| Formula | Symmetry | measured | Functional | Remark | Result |
|---|---|---|---|---|---|
| Sc₂ZrTiCu₈ | I4/mmm | - | PET-OMat-S (machine-learned potential) | - | Voigt–Reuss–Hill shear modulus 43.16 GPa; isotropic Young's modulus in the Voigt–Reuss–Hill (VRH) scheme 114.9 GPa; C11 214.8 GPa; C12 34.09 GPa; C13 87.31 GPa; C33 177.6 GPa |
| Y3PbC | Pm-3m | - | PET-OMAD-S (machine-learned potential) | - | Voigt–Reuss–Hill shear modulus 63.24 GPa; isotropic Young's modulus in the Voigt–Reuss–Hill (VRH) scheme 149.7 GPa; C11 180.1 GPa; C12 28.22 GPa; C44 55.94 GPa; isotropic Poisson ratio (VRH) 0.184 |
| RbCa₂O₆At | R3̄ | - | PBEsol | - | Voigt–Reuss–Hill shear modulus 32.19 GPa; isotropic Young's modulus in the Voigt–Reuss–Hill (VRH) scheme 82.17 GPa; C11 113.0 GPa; C12 47.44 GPa; C13 28.06 GPa |
| YRhH₆ | R3̄m | - | SevenNet-0 (machine-learned potential) | - | Voigt–Reuss–Hill shear modulus 18.56 GPa; isotropic Young's modulus in the Voigt–Reuss–Hill (VRH) scheme 51.29 GPa; C11 95.47 GPa; C12 58.96 GPa; C13 52.97 GPa; C33 135.8 GPa |
| TeO₂ | Fdd2 | TeO2 (P41212): Young's modulus 45 GPa; TeO2 (amorphous): shear modulus 20.6 GPa (298 K, ultrasonic); TeO2 (paratellurite, P41212): transverse speed of sound 616 m/s (single crystal, slow shear mode, minimum over propagation directions); TeO2 (tetragonal, P41212): Poisson's ratio 0.314 (298 K, Hill average from single-crystal constants, ultrasonic pulse), longitudinal speed of sound 3.472 km/s (293 K, Hill average from single-crystal constants, ultrasonic pulse) | PBEsol | doubtful: it relaxed to a cell whose proportions differ from the given one's by over 8% | Voigt–Reuss–Hill shear modulus 20.00 GPa; isotropic Young's modulus in the Voigt–Reuss–Hill (VRH) scheme 50.85 GPa; isotropic Poisson ratio (VRH) 0.271; longitudinal sound speed in the polycrystalline material 3.333 km/s; transverse elastic wave velocity in the polycrystal 1.867 km/s |
| Al₂SSe₂ | I4₁md | - | MACE-MPA-0 (machine-learned potential) | - | Voigt–Reuss–Hill shear modulus 8.60 GPa; isotropic Young's modulus in the Voigt–Reuss–Hill (VRH) scheme 23.24 GPa; C11 68.57 GPa; C12 15.16 GPa; C13 8.28 GPa; C33 42.57 GPa |
| BaNbBiO₆ | P312 | - | PET-MAD-S 1.6+D3(BJ) (machine-learned potential) | - | Voigt–Reuss–Hill shear modulus 31.46 GPa; isotropic Young's modulus in the Voigt–Reuss–Hill (VRH) scheme 83.98 GPa; C11 181.2 GPa; C12 105.3 GPa; C13 48.83 GPa; C33 84.16 GPa |
| Ti5Mn3Ge4 | C2/m | - | PET-OMat-S (machine-learned potential) | - | Voigt–Reuss–Hill shear modulus 68.33 GPa; isotropic Young's modulus in the Voigt–Reuss–Hill (VRH) scheme 175.4 GPa; highest Γ-point phonon frequency of the simulation cell 328.1 cm^-1; isotropic Poisson ratio (VRH) 0.284; longitudinal sound speed in the polycrystalline material 5.918 km/s; transverse elastic wave velocity in the polycrystal 3.252 km/s |
| HfZrSi₂As₂ | P4mm | - | SevenNet-l3i5 (machine-learned potential) | - | Voigt–Reuss–Hill shear modulus 69.08 GPa; isotropic Young's modulus in the Voigt–Reuss–Hill (VRH) scheme 175.4 GPa; C11 203.4 GPa; C12 105.8 GPa; C13 76.31 GPa; C33 217.0 GPa |
| HgCd₅Se₂Te₄ | P3m1 | - | PET-OMat-S (machine-learned potential) | - | Voigt–Reuss–Hill shear modulus 13.72 GPa; isotropic Young's modulus in the Voigt–Reuss–Hill (VRH) scheme 36.58 GPa; C11 55.72 GPa; C12 29.83 GPa; C13 23.47 GPa; C33 62.90 GPa |
| W₂CSi | Imm2 | - | PET-MAD-S 1.6 (machine-learned potential) | - | Voigt–Reuss–Hill shear modulus 156.8 GPa; isotropic Young's modulus in the Voigt–Reuss–Hill (VRH) scheme 394.2 GPa; isotropic Poisson ratio (VRH) 0.257; longitudinal sound speed in the polycrystalline material 6.012 km/s; transverse elastic wave velocity in the polycrystal 3.437 km/s; θD from the mean sound velocity 486.6 K |
| InAlSe₂ | C2/m | - | PBEsol | - | Voigt–Reuss–Hill shear modulus 12.52 GPa; isotropic Young's modulus in the Voigt–Reuss–Hill (VRH) scheme 31.73 GPa; isotropic Poisson ratio (VRH) 0.267; longitudinal sound speed in the polycrystalline material 2.989 km/s; transverse elastic wave velocity in the polycrystal 1.685 km/s; θD from the mean sound velocity 183.3 K |
| Pb₃CdTe₄ | P4/mmm | - | GFN1-xTB (tight binding) | - | Voigt–Reuss–Hill shear modulus 36.66 GPa; isotropic Young's modulus in the Voigt–Reuss–Hill (VRH) scheme 95.67 GPa; C11 136.0 GPa; C12 108.8 GPa; C13 10.47 GPa; C33 205.2 GPa |
| SnGeSi₄ | P3m1 | - | PET-OMAD-S (machine-learned potential) | - | Voigt–Reuss–Hill shear modulus 38.68 GPa; isotropic Young's modulus in the Voigt–Reuss–Hill (VRH) scheme 98.48 GPa; C11 130.8 GPa; C12 44.72 GPa; C13 39.87 GPa; C33 141.0 GPa |
| MgZn₂Cd₄O₇ | Imm2 | - | PBEsol | - | Voigt–Reuss–Hill shear modulus 24.47 GPa; isotropic Young's modulus in the Voigt–Reuss–Hill (VRH) scheme 68.60 GPa; highest Γ-point phonon frequency of the simulation cell 537.2 cm^-1; ΔH_mix relative to MgZn₆O₇ (Imm2) and MgCd₆O₇ (Imm2) 8.505 meV per atom; isotropic Poisson ratio (VRH) 0.402; longitudinal sound speed in the polycrystalline material 4.969 km/s |
| BeLiVO4 | I-4 | - | SevenNet-l3i5 (machine-learned potential) | - | Voigt–Reuss–Hill shear modulus 34.27 GPa; isotropic Young's modulus in the Voigt–Reuss–Hill (VRH) scheme 84.21 GPa; C11 88.93 GPa; C12 23.82 GPa; C13 38.11 GPa; C33 88.96 GPa |
| Na₂SnZrSe₃S | Pm | - | SevenNet-l3i5 (machine-learned potential) | - | Voigt–Reuss–Hill shear modulus 16.17 GPa; isotropic Young's modulus in the Voigt–Reuss–Hill (VRH) scheme 41.86 GPa; highest Γ-point phonon frequency of the simulation cell 236.7 cm^-1; ΔH_mix relative to Na₂SnZrSe₄ (P2/m) and Na₂SnZrS₄ (P2/m) 1.436 meV per atom; isotropic Poisson ratio (VRH) 0.294; longitudinal sound speed in the polycrystalline material 3.582 km/s |
| CuAgB₂S₄ | I4̄ | - | PET-MAD-S 1.6+D3(BJ) (machine-learned potential) | - | Voigt–Reuss–Hill shear modulus 45.03 GPa; isotropic Young's modulus in the Voigt–Reuss–Hill (VRH) scheme 119.3 GPa; highest Γ-point phonon frequency of the simulation cell 641.5 cm^-1; isotropic Poisson ratio (VRH) 0.324; longitudinal sound speed in the polycrystalline material 6.224 km/s; transverse elastic wave velocity in the polycrystal 3.174 km/s |
| Cd₄SSeTe₂ | P3m1 | - | Stillinger-Weber (force field) | - | Voigt–Reuss–Hill shear modulus 25.12 GPa; isotropic Young's modulus in the Voigt–Reuss–Hill (VRH) scheme 64.20 GPa; C11 81.21 GPa; C12 31.86 GPa; C13 29.36 GPa; C33 90.28 GPa |
| CaZrIr₂ | P4/mmm | - | SOGGA | - | Voigt–Reuss–Hill shear modulus 59.00 GPa; isotropic Young's modulus in the Voigt–Reuss–Hill (VRH) scheme 154.3 GPa; C11 208.7 GPa; C12 94.44 GPa; C13 103.7 GPa; C33 182.3 GPa |
| Sc8Zr2ZnHg | I4/mmm | - | MACE-MPA-0 (machine-learned potential) | - | Voigt–Reuss–Hill shear modulus 30.85 GPa; isotropic Young's modulus in the Voigt–Reuss–Hill (VRH) scheme 77.36 GPa; highest Γ-point phonon frequency of the simulation cell 195.8 cm^-1; ΔH_mix relative to Sc₄ZrZn (P4/mmm) and Sc₄ZrHg (P4/mmm) 4.839 meV per atom; isotropic Poisson ratio (VRH) 0.254; longitudinal sound speed in the polycrystalline material 4.403 km/s |
| MoTa2W3 | P2/m | - | EAM (force field) | - | Voigt–Reuss–Hill shear modulus 116.5 GPa; isotropic Young's modulus in the Voigt–Reuss–Hill (VRH) scheme 304.0 GPa; isotropic Poisson ratio (VRH) 0.305; longitudinal sound speed in the polycrystalline material 4.941 km/s; transverse elastic wave velocity in the polycrystal 2.619 km/s; θD from the mean sound velocity 342.7 K |
| CaAs₂ | P2₁/m | - | r²SCAN | doubtful: differences from other cells or methods may come from unequal k-meshes, smearings or other settings | Voigt–Reuss–Hill shear modulus 32.24 GPa; isotropic Young's modulus in the Voigt–Reuss–Hill (VRH) scheme 79.82 GPa |
| NbOsSb | F4̄3m | - | GAM | - | Voigt–Reuss–Hill shear modulus 77.15 GPa; isotropic Young's modulus in the Voigt–Reuss–Hill (VRH) scheme 201.8 GPa; C11 267.8 GPa; C12 128.1 GPa; C44 82.46 GPa |
| BaHfAs₂O₈ | C2/m | - | PBEsol | - | Voigt–Reuss–Hill shear modulus 32.18 GPa; isotropic Young's modulus in the Voigt–Reuss–Hill (VRH) scheme 79.80 GPa; isotropic Poisson ratio (VRH) 0.240; longitudinal sound speed in the polycrystalline material 4.252 km/s; transverse elastic wave velocity in the polycrystal 2.487 km/s |
| ScGaN₂ | P3̄m1 | - | PBEsol | - | Voigt–Reuss–Hill shear modulus 133.2 GPa; isotropic Young's modulus in the Voigt–Reuss–Hill (VRH) scheme 331.8 GPa; C11 427.9 GPa; C12 127.0 GPa; C13 96.70 GPa |
| SrLaAg2Si2 | P-3m1 | - | SevenNet-l3i5 (machine-learned potential) | - | Voigt–Reuss–Hill shear modulus 22.92 GPa; isotropic Young's modulus in the Voigt–Reuss–Hill (VRH) scheme 60.19 GPa; C11 105.2 GPa; C12 54.16 GPa; C13 38.85 GPa; C33 51.88 GPa |
| YPdAg₄ | R3m | - | MACE-MPA-0 (machine-learned potential) | - | Voigt–Reuss–Hill shear modulus 33.28 GPa; isotropic Young's modulus in the Voigt–Reuss–Hill (VRH) scheme 88.95 GPa; C11 140.8 GPa; C12 73.71 GPa; C13 61.03 GPa; C33 142.2 GPa |
| Ca₂CoO₃ | Immm | - | CHGNet 0.3.0 (machine-learned potential) | - | Voigt–Reuss–Hill shear modulus 35.37 GPa; isotropic Young's modulus in the Voigt–Reuss–Hill (VRH) scheme 92.80 GPa; isotropic Poisson ratio (VRH) 0.312; longitudinal sound speed in the polycrystalline material 5.669 km/s; transverse elastic wave velocity in the polycrystal 2.964 km/s; θD from the mean sound velocity 421.4 K |
| In₅P₄Sb | Cm | - | PET-OMAD-S (machine-learned potential) | - | Voigt–Reuss–Hill shear modulus 27.12 GPa; isotropic Young's modulus in the Voigt–Reuss–Hill (VRH) scheme 70.41 GPa; isotropic Poisson ratio (VRH) 0.298; empirically estimated Vickers hardness 4.096 GPa; longitudinal sound speed in the polycrystalline material 4.323 km/s; transverse elastic wave velocity in the polycrystal 2.319 km/s |
| Li₂TiI₆ | R3̄ | - | PET-OMAD-S+D3(BJ) (machine-learned potential) | - | Voigt–Reuss–Hill shear modulus 14.28 GPa; isotropic Young's modulus in the Voigt–Reuss–Hill (VRH) scheme 35.51 GPa; C11 46.75 GPa; C12 14.67 GPa; C13 11.35 GPa; C33 40.26 GPa |
| Cs2K2AuCl3 | P4/mmm | - | MACE-MPA-0 (machine-learned potential) | - | Voigt–Reuss–Hill shear modulus 5.48 GPa; isotropic Young's modulus in the Voigt–Reuss–Hill (VRH) scheme 14.34 GPa; highest Γ-point phonon frequency of the simulation cell 141.2 cm^-1; ΔH_mix relative to K₄AuCl₃ (Pm3̄m) and Cs₄AuCl₃ (Pm3̄m) 22.39 meV per atom; isotropic Poisson ratio (VRH) 0.310; longitudinal sound speed in the polycrystalline material 2.434 km/s |